Calculated properties

compound  symmetry  system  theory  remark  result
Ta5Pt  Cmmm  (100) surface, 10.0 Å film  DFT (PBEsol)  -  surface energy 3.10 J/m2
ordered Ga0.5Al0.5As0.25Sb0.75  P-4m2  Zn-for-Ga substitution, 1 out of 8  DFT-LDA  doubtful: it includes the strain energy of another functional's geometry  substitution energy 0.79 eV
Mo2NbSe4Te4Ti  Pm  -  mBEEF  -  density of states within about 0.4 eV of the Fermi level 0.576 states/eV per atom
AgCu2Mg  -  (100) thin film, thickness ≈ 10 Å, indexed as {110} in the underlying tetragonal cell, Pd substituted for the outermost Ag  hybrid DFT (HSE06)  doubtful  work function 3.93 eV
SiZr2  I4/mcm  Sn-for-Si substitution, 1 out of 8  DFT-LDA  -  density of states within about 0.4 eV of the Fermi level 0.628 states/eV per atom
(110) Ca2O7Ta2 surface  C2/m  slab thickness = 5.4 Å  AM05  -  ionization energy 6.46 eV
BiIrSb  P2_1/c  -  PET-OMat-S (machine-learned potential)  -  lowest optical phonon at the zone centre (negative if imaginary) 53.94 cm⁻¹
HfIn2  -  (010) film, about 14 Å thick  HISS  doubtful  work function 3.92 eV